Calculated properties

DFT (PBEsol) gives randomly distributed substitutional Ni on Co sites in CoSi$_{2}$ (cobalt disilicide) (Fm-3m) (5.8 defects per 100 lattice sites, i.e. 17% of the Co sublattice) a r.m.s. atomic displacement √⟨u²⟩ relative to the lattice sites of 0.02 Å and a largest principal lattice strain in any cell vs. the perfect crystal at the same volume (±2 points) of 0.3 %.

r²SCAN+rVV10//rev-vdW-DF2 gives Rh(EtCp)(chd) adsorbed on Rh(111) precovered with 5.7 NH per nm² (1.57 nm² cell, chd: 1,3-cyclohexadiene) (remark: the same calculation in rev-vdW-DF2 missed its lab check on clean surfaces; the slab's lower magnetic state isn't used) an E$_{ads}$ (negative if bound) of -1.24 eV.

DFT (PBEsol) gives the band of the Si-Cl stretch of Cl bonded to Si (mixed with the Mo-Si stretch of Si bonded to three Cl and Mo; one mode per cell) at the reacting site after the step SiCl4 → SiCl3* + Cl* on clean Mo(110) (1.1 nm² surface cell) (remark: such values missed their lab check in r2SCAN+rVV10; the product may have lower forms) a harmonic frequency of 540 cm⁻¹.

RPBE//r²SCAN+rVV10 predicts that (0001)-oriented GaN with NH$_{2}$ (θ = 0.75) and NH$_{3}$ (θ = 0.25) on separate top Ga atoms, after Br-for-NH$_{2}$ substitution at an areal density of 8.6 × 10¹⁴ cm⁻² (1.05 nm² supercell) (remark: a rebuilt layer, which a real surface needn't reach; the polar slab has an unscreened field) has a vacuum potential energy step change from the unmodified surface, relative to the deep-slab potential of 2.54 eV.

r²SCAN+rVV10 predicts that the reaction FeCl2* + F* + HCl(g) → FeCl3* + HF(g) at a top Fe atom (originally bonded to 5 F) on FeF3(01-12) at its fivefold site (1.33 nm² cell) (remark: not checked against measurements; a state may be metastable) has a ΔE of ligand uptake of 1.11 eV.

r2SCAN meta-GGA predicts that a Mg–N defect pair (Mg$_\text{Hf}$–N$_\text{O}$) in HfZrO$_{4}$ (hafnium zirconate) (Pc) (polar orthorhombic phase, Hf and Zr in alternate (001) planes, charge +3, at a 3-fold site of O, C1 symmetry, atom: the defect's N, with 2 O, 1 Hf and 1 Mg as neighbours) has an ω$_{E}$ (stiffest axis, all other atoms clamped) of 1040 cm⁻¹, a ν̃_E (intermediate-stiffness axis, all other atoms fixed) of 999 cm⁻¹ and an Einstein-oscillator wavenumber ν̃_E for one atom vibrating along its axis of smallest force constant in an otherwise rigid lattice of 437 cm⁻¹.

BEEF-vdW on rev-vdW-DF2 geometries predicts that an ordered monolayer of the phosphonic acid C18H39O3P (R-PO(OH)2 → RPO3H* + H*, R = octadecyl, H* on a surface anion) on clean monoclinic ZrO$_{2}$(001) (3.73 molecules per square nanometre, with 1 in the computational cell) (remark: this kind of calculation missed its lab check; such changes were mostly too negative; the surface may rebuild to a lower form; includes a rearrangement of the surface) has a ΔΦ (vacuum level shift, no band bending) of -1.21 eV.

r²SCAN+rVV10 predicts that a rearranged form of amorphous SiO2 with free OH, after adsorbing 1.4 HF per nm² (1.45 nm² cell) (remark: a rebuilt layer, which a real surface needn't reach; one patch of a glass that a learned potential made) has a mean Bader charge before modification of surface Si bonded to 1 F of the added atoms of 3.34 e, a mean net atomic charge (Bader) after modification, surface Si with 1 added F neighbours of 3.36 e, a starting mean length of the surviving Si–O back bonds at surface Si to which 1 added F will be bonded of 1.628 Å and an avg. Si-O back bond length, modified surface, intact bonds, surface Si with 1 added F of 1.622 Å.

binary-encounter-Bethe (BEB) theory on G0W0 levels//ωB97X-D3(BJ) gives gaseous Co(O)H2 (name: dihydridooxocobalt) (remark: not checked against measurements; a species has a lower, rearranged form) a total ionization cross section at an incident electron energy of 10 eV of 0.00599 Å², a total ionization cross section at an incident electron energy of 12 eV of 0.157 Å², a total ionization cross section at an incident electron energy of 15 eV of 0.741 Å², a total ionization cross section at an incident electron energy of 20 eV of 1.93 Å², a total ionization cross section at an incident electron energy of 30 eV of 3.57 Å² and a total ionization cross section at an incident electron energy of 50 eV of 5.18 Å².

rev-vdW-DF2 predicts that the reaction MoH2Cp2* → MoH2(Cp)* + (Cp)* on Si-terminated tetragonal MoSi2(112) precovered with 4.8 CH3 per nm² (supercell area of 1.65 nm²) (remark: this method missed its lab check on clean surfaces' barriers; the surface itself rearranges; the layer rearranges into a higher form than its reference, and a lower one may exist; DFT didn't follow the whole path) has an intrinsic activation energy of the surface step, from the adsorbed reactant of 2.76 eV and a transition-state energy referenced to the vapor-phase reactant of 2.32 eV.

r²SCAN with semicore states gives a Zn atom (bonded to 4 O at 1.92 to 2.01 Å) in non-crystalline In–Ga–Zn oxide with [In]:[Ga]:[Zn] = 1:3:2 (pristine, quenched model 8) (remark: such values missed their lab check; a learned potential made the glass) a ⁶⁷Zn quadrupolar coupling constant C_Q of 8.4 MHz.

DFT (PBEsol) gives polar orthorhombic (Pca21) ZrO2 with Mg on 3.12% of the cation sites, compensating vacancies on 1.56% of the O sites and uncompensated vacancies on 3.12% of the O sites (stress-free, one quasi-random Zr31MgO61 cell, single domain, axis 1 the long one and 3 along the polarization as counted from fluorite) (remark: not checked against measurements; functionals disagree widely) a d33 of -3.3 pm/V and a film piezoelectric modulus d33,f under substrate clamping, along c of -4.14 pm/V.

HSE06 + transition-state theory with a kT/h prefactor gives an O vacancy near the interface of a SiO$_{2}$ layer on the polar faces of GaN (3.0 Å into the amorphous SiO2 from interface 1, the Ga face, (0001), of GaN against SiO2, total charge 0, reaction: among the atoms of Si-Si + HF, a step that breaks Ga-F, Si-Si and O-H and forms Ga-H, Si-F and Si-F) (remark: one path at one site in one model; a more direct path may be much lower; more than one step, with one saddle converged; not checked against measurements) a log10(k$_{f}$/s⁻¹) with zero-point energy correction at 125 °C of -3.5, a log10(k$_{f}$/s⁻¹) with zero-point energy correction at 400 °C of 3.5, a log10 k_−1 (k_−1 in s⁻¹, reverse step, ZPE-corrected) at 125 °C of -18.5 and a log10 k_−1 (k_−1 in s⁻¹, reverse step, ZPE-corrected) at 400 °C of -5.4.

r²SCAN+rVV10//rev-vdW-DF2 predicts that the reaction Al(CH3CH(CH2)CH3)3* → Al(CH3CH(CH2)CH3)2* + CH3CH(CH2)CH3* on Al/Ru-terminated RuAl(110) (remark: this method puts whole depositions too far uphill; the slab's lower magnetic state isn't used) has an energy change of the surface reaction, each species adsorbed on its own of -0.48 eV.

DD-r²SCAN predicts that Ga on Mg's site next to N on O's site in MgO (Fm-3m) (in its lowest form at each charge) (remark: not checked against measurements) has a relaxation volume ΔV$_{rel}$ of the +1 charge state, Fermi energy at the valence band edge of 2.1 Å^3 and a defect relaxation volume in charge state +1 at E$_{F}$ = E$_{CBM}$ of 12.4 Å^3.

r2SCAN meta-GGA gives an O atom (bonded to 2 In and 1 Ga; 3.04 Å from the defect) at an O vacancy holding two H (charge 0; as two H on metals; the missing O was bonded to 2 In and 1 Ga; nearest metals Ga at 2.0 Å, In at 2.0 Å, In at 2.2 Å, Ga at 3.2 Å and Ga at 3.4 Å) in non-crystalline In–Ga–Zn oxide with [In]:[Ga]:[Zn] = 3:2:1 (remark: such values missed their lab check; a learned potential made the glass) an electric quadrupole coupling constant C_Q of the O-17 nucleus of 4.50 MHz and an electric-field-gradient (EFG) asymmetry η of 0.56.

r2SCAN meta-GGA predicts that an O atom (bonded to 1 In and 2 Ga; 3.33 Å from the defect) at an O vacancy holding one H (charge -1; as H on metal; the missing O was bonded to 1 In, 1 Ga and 1 Zn; nearest metals Ga at 1.6 Å, Zn at 1.7 Å, In at 2.5 Å, Zn at 3.2 Å and Ga at 3.2 Å) in non-crystalline In–Ga–Zn oxide with [In]:[Ga]:[Zn] = 1:2:1 (remark: such values missed their lab check; a learned potential made the glass; metals trap two of the electrons, and in HSE06 such forms are almost never as stable as charge +1) has an electric quadrupole coupling constant C_Q of the O-17 nucleus of 6.04 MHz and an electric-field-gradient (EFG) asymmetry η of 0.15.

r²SCAN+rVV10 gives Ce-substituted Pbca HfO$_{2}$ (antipolar orthorhombic), Ce/(all cations) = 12.5% (on a (001) polar-phase template at +2% epitaxial strain, in its own energetically favored orientation, one Hf$_{28}$Ce$_{4}$O$_{64}$ quasirandom configuration) (remark: not checked against measurements) a calculated band gap (counting any defect levels) of 2.32 eV.

DD-RSH-CAM gives a substitutional Mo impurity at the Pb site (Mo$_\text{Pb}$) in B1 lead(II) selenide (remark: a further charge may be stable; this method missed its lab check) a maximum stable charge state of 1 e and a lowest value of q among the stable charge states of 0.00 e.

HSE06 hybrid DFT gives a substitutional W impurity at the In site (W$_\text{In}$) in InAl$_{3}$P$_{4}$ (P-43m) (ordered alloy, elemental reference states for all atomic chemical potentials) (remark: a hybrid suits this metal reservoir poorly; not checked against measurements) a defect formation enthalpy with the Fermi energy at midgap of 2.83 eV, a defect charge state q (E$_{F}$ at midgap) of 1 e, an energy of formation for net charge +2 with the electron chemical potential at the VBM of 1.62 eV, an energy of formation for net charge +1 with the electron chemical potential at the VBM of 1.63 eV, an energy of formation for net charge 0 with the electron chemical potential at the VBM of 3.18 eV and an energy of formation for net charge -1 with the electron chemical potential at the VBM of 5.21 eV.

ωB97M-V/SMD//B3LYP-D4 predicts that the 3rd TS for Ti-O cleavage with HF$_{2}$⁻(aq) as the etching species and the Ti(OH)$_{2}$F-OTi(OH)$_{3}$ cluster standing in for TiO$_{2}$ (3 further explicit waters, etchant at 1 mol/L, a path on which the metal first binds the new group; at this point: Ti-O breaks) has a Ti-O WBO (bond to leaving group) of 0.04.

transition-state theory with Eckart tunneling on PW6B95-D3(BJ)//ωB97X-D3(BJ) predicts that the protolytic elimination of HBr from Ta(OH)Br$_{4}$ + H$_{2}$O to form Ta(OH)$_{2}$Br$_{3}$ in the gas phase (remark: the same calculation in ωB97M-V missed its lab check on rates) has a log₁₀[k$_{∞}$(100 °C)/(cm³ molec⁻¹ s⁻¹)] of -15.0, a log₁₀[k$_{∞}$(200 °C)/(cm³ molec⁻¹ s⁻¹)] of -14.7, a log₁₀[k$_{∞}$(300 °C)/(cm³ molec⁻¹ s⁻¹)] of -14.5 and a log₁₀[k$_{∞}$(400 °C)/(cm³ molec⁻¹ s⁻¹)] of -14.3.

TASK predicts that an As vacancy in the interfacial region of pseudomorphic In$_{0.5}$Ga$_{0.5}$As on InP(001) (In$_{0.5}$Ga$_{0.5}$As side of interface 2, d = 9.6 Å, NN = 2 Ga + 2 In) (remark: one site in one model; shallow levels aren't counted) has a thermodynamically stable charge state for E$_{F}$ at the In$_{0.5}$Ga$_{0.5}$As valence band maximum of 1 e and a lowest-energy charge state with the Fermi level at the In$_{0.5}$Ga$_{0.5}$As CBM of -1 e.

r2SCAN meta-GGA gives an O atom (of a hydroxyl; neighbours Ga at 1.88 Å (which has 5 O), Ga at 2.09 Å (5 O); H at 0.990 Å; 0.99 Å from the defect) at interstitial H (charge -1; as a hydroxyl; nearest metals Zn at 2.3 Å, Ga at 2.3 Å, Ga at 2.4 Å, Ga at 2.7 Å and Ga at 3.0 Å) in Ga-Zn-O in the amorphous phase (Ga:Zn at. ratio 5:1) (remark: such values missed their lab check; a learned potential made the glass; metals trap two of the electrons; includes a lasting rearrangement of the glass; the sign means little, as η is near 1) an electric quadrupole coupling constant C_Q of the O-17 nucleus of -5.51 MHz and an electric-field-gradient (EFG) asymmetry η of 0.96.